Simulation summary

crystal; symmetry; system; theory; formation energy [eV]
HfSi7C8; Pm; neutral C vacancy (site 7 of 8), 32-atom cell, from the pure elements; MACE-MPA-0 (machine-learned potential); 0.85